DFT results

[r²SCAN] SnCuCa (Imm2, orthorhombic): partial DOS of Ca 3d states at EF per eV and Ca atom = 0.29, partial DOS of Cu 3d states at EF per eV and Cu atom = 0.11, partial DOS of Sn 5s states at EF per eV and Sn atom = 0.016, partial DOS of Sn 5p states at EF per eV and Sn atom = 0.52
[r²SCAN] AuSrBaGeSi2 (Fmmm, orthorhombic): partial DOS of Ba 5d states at EF per eV and Ba atom = 0.31, partial DOS of Sr 4d states at EF per eV and Sr atom = 0.16, partial DOS of Au 5d states at EF per eV and Au atom = 0.022, partial DOS of Ge 4s states at EF per eV and Ge atom = 0.008, partial DOS of Ge 4p states at EF per eV and Ge atom = 0.14, partial DOS of Si 3p states at EF per eV and Si atom = 0.14
[r²SCAN] In15Mg4Ca (P4/mmm, tetragonal): partial DOS of Ca 3d states at EF per eV and Ca atom = 0.40, partial DOS of In 5s states at EF per eV and In atom = 0.12, partial DOS of In 5p states at EF per eV and In atom = 0.33
[r²SCAN] CoBa3N2F (P4/mmm, tetragonal): partial DOS of Ba 5d states at EF per eV and Ba atom = 0.24, partial DOS of Co 3d states at EF per eV and Co atom = 1.33, partial DOS of N 2p states at EF per eV and N atom = 0.044, partial DOS of F 2p states at EF per eV and F atom = 0.005
[r²SCAN] Zn3Pd2Sr3 (Cmcm, orthorhombic): partial DOS of Sr 4d states at EF per eV and Sr atom = 0.64, partial DOS of Pd 4d states at EF per eV and Pd atom = 0.12, partial DOS of Zn 3d states at EF per eV and Zn atom = 0.006
[r²SCAN] Mn4GeS8 (R-3m, rhombohedral): partial DOS of Mn 3d states at EF per eV and Mn atom = 0.41, partial DOS of Ge 4s states at EF per eV and Ge atom = 0.17, partial DOS of Ge 4p states at EF per eV and Ge atom = 0.089, partial DOS of S 3p states at EF per eV and S atom = 0.36
[r²SCAN] LaRb3F7 (Cm, monoclinic): partial DOS of La 5d states at EF per eV and La atom = 0.004, partial DOS of La 4f states at EF per eV and La atom = 0.005, partial DOS of F 2p states at EF per eV and F atom = 0.36
[r²SCAN] Ag2Zr (I4/mmm, tetragonal): partial DOS of Zr 4d states at EF per eV and Zr atom = 0.63, partial DOS of Ag 4d states at EF per eV and Ag atom = 0.030
[r²SCAN] Ir4Ce2LiSi3 (P-4m2, tetragonal): partial DOS of Ce 5d states at EF per eV and Ce atom = 0.76, partial DOS of Ce 4f states at EF per eV and Ce atom = 2.30, partial DOS of Ir 5d states at EF per eV and Ir atom = 0.39, partial DOS of Si 3p states at EF per eV and Si atom = 0.47
[r²SCAN] PtCa2Ge2 (P4/mbm, tetragonal): partial DOS of Ca 3d states at EF per eV and Ca atom = 0.24, partial DOS of Pt 5d states at EF per eV and Pt atom = 0.18, partial DOS of Ge 4s states at EF per eV and Ge atom = 0.030, partial DOS of Ge 4p states at EF per eV and Ge atom = 0.17
[r²SCAN] Ba5Pb3 (I4/mcm): partial DOS of Ba 5d states at EF per eV and Ba atom = 0.15, partial DOS of Pb 6s states at EF per eV and Pb atom = 0.009, partial DOS of Pb 6p states at EF per eV and Pb atom = 0.21
[r²SCAN] Rh20La6P13 (P-3, trigonal): partial DOS of La 5d states at EF per eV and La atom = 0.61, partial DOS of La 4f states at EF per eV and La atom = 0.083, partial DOS of Rh 4d states at EF per eV and Rh atom = 0.78, partial DOS of P 3p states at EF per eV and P atom = 0.32
[r²SCAN] Ti3Sb (Pmmn, orthorhombic): partial DOS of Ti 3d states at EF per eV and Ti atom = 0.92, partial DOS of Sb 5s states at EF per eV and Sb atom = 0.012, partial DOS of Sb 5p states at EF per eV and Sb atom = 0.096
[r²SCAN] Ag2La3N (Cmmm, orthorhombic): partial DOS of La 5d states at EF per eV and La atom = 0.83, partial DOS of La 4f states at EF per eV and La atom = 0.094, partial DOS of Ag 4d states at EF per eV and Ag atom = 0.036, partial DOS of N 2p states at EF per eV and N atom = 0.072
[r²SCAN] Ru5Nb2ZrB2 (Cmmm, orthorhombic): partial DOS of Zr 4d states at EF per eV and Zr atom = 0.21, partial DOS of Nb 4d states at EF per eV and Nb atom = 0.33, partial DOS of Ru 4d states at EF per eV and Ru atom = 0.19, partial DOS of B 2p states at EF per eV and B atom = 0.093
[r²SCAN] Rh3Au2In8 (Cmmm): partial DOS of Rh 4d states at EF per eV and Rh atom = 0.49, partial DOS of Au 5d states at EF per eV and Au atom = 0.092, partial DOS of In 5s states at EF per eV and In atom = 0.076, partial DOS of In 5p states at EF per eV and In atom = 0.27